Calculated properties

Cs2KErF6 (space group I4/m) / r2SCAN / splitting of the top two valence bands: 0.00 eV
BiGeF7 (space group P21) / r2SCAN / splitting of the top two valence bands: 0.82 eV
C16H17ClO2Sn (space group Cc) / r²SCAN+rVV10 / splitting of the top two valence bands: 0.00 eV
Pb(OH)Br (space group Pnma) / r2SCAN / splitting of the top two valence bands: 0.06 eV